{"compound": "orthorhombic AgCuAs2S2", "space_group": "Pmc21, orthorhombic", "method": "PET-OMAD-S (machine-learned potential)", "remark": "without LO-TO splitting", "highest zone-center phonon frequency [cm-1]": 365}
{"compound": "hexagonal MoRu9", "space_group": "P-6m2, hexagonal", "system": "(0001) biaxial strain, ε = -1%", "method": "PBE", "density of states within about 0.2 eV of the Fermi level [states/eV per atom]": 0.850}
{"compound": "monoclinic GeSiO4", "space_group": "C2, monoclinic", "method": "LDA", "remark": "doubtful", "hole mass (harmonic mean over directions) [m_e]": 3.640}
{"compound": "SrAl2HfO6", "space_group": "P-3m1", "method": "rSCAN", "remark": "doubtful: it includes the strain energy of another functional's geometry", "formation energy [eV/atom]": -3.3}
{"compound": "WMoSi4", "space_group": "P2", "method": "PET-OMat-S (machine-learned potential)", "remark": "without LO-TO splitting", "highest zone-center phonon frequency [cm-1]": 432}
{"compound": "Al4SbAs3", "space_group": "P-43m", "method": "TPSS", "bulk modulus [GPa]": 65}
{"compound": "orthorhombic AgGaSiO4", "space_group": "I212121, orthorhombic", "system": "P = 3 GPa", "method": "GLLB-SC", "mean electron effective mass [m_e]": 0.40}
{"compound": "wurtzite gallium arsenide", "method": "revTPSS", "energy relative to the zinc blende structure [meV/atom]": 8.63}
{"compound": "rhombohedral Rh3Cu3Al2", "space_group": "R-3m, rhombohedral", "method": "PBE", "volume [Å³/atom]": 14}
{"compound": "monoclinic AlGa2N3", "space_group": "Cc, monoclinic", "system": "ε = -1.5% along [100], all other strain components zero", "method": "PBE", "mean electron effective mass [m_e]": 0.23}
{"compound": "Zn2SSe", "space_group": "P-4m2", "system": "+1.6% biaxial strain in the (110) plane", "method": "GW (G₀W₀@PBEsol)", "calculated smallest direct gap [eV]": 2.244}
{"compound": "orthorhombic ZrTi3O8", "space_group": "C222, orthorhombic", "method": "GFN1-xTB (tight binding)", "volume [Å³/atom]": 11}